## rutile GeO₂ (P4₂/mnm, tetragonal), chromium dopant on a germanium site (CrGe), charge -1, spin 3/2, about D2h symmetry
HSE06 results
sum of Cr atomic spin populations: 2.81 electrons
sum of Ge atomic spin populations: 0.03 electrons
sum of O atomic spin populations: 0.16 electrons

## diamond cubic Si (Fd-3m), Zn on Si's site next to interstitial Cr, charge 0, spin 2, about Cs symmetry
r2SCAN on HSE06 geometries results
sum of Cr atomic spin populations: 3.49 electrons
sum of Si atomic spin populations: 0.54 electrons
sum of Zn atomic spin populations: -0.03 electrons

## sinoite (N₂OSi₂), chromium dopant on a silicon site (CrSi), spin-1 center in the 0 charge state, symmetry close to C1
PBEsol on HSE06 geometries results
sum of Cr atomic spin populations: 1.78 electrons
sum of N atomic spin populations: 0.11 electrons
sum of O atomic spin populations: 0.04 electrons
sum of Si atomic spin populations: 0.07 electrons

## hexagonal La2O3 (P-3m1), Cr on La's site, charge -2, spin 5/2, about C1 symmetry
HSE06 results
remark: this charge is never the stable one; the ground state is unsure
sum of Cr atomic spin populations: 4.44 electrons
sum of La atomic spin populations: 0.14 electrons
sum of O atomic spin populations: 0.42 electrons